Computed values

According to r2SCAN, a SnGa₅SrBa₄(0001) slab (P6̄m2, No. 187) (BaGa-terminated, with 3 Ga beneath) has a work function of 2.26 eV.